Simulation summary

ZrSi2 (P6422), on the lattice of TaSi2; r2SCAN; ρ(300 K): 23 uOhm cm [expt.: unstrained ZrSi2 (Cmcm): resistivity 35 μΩ cm]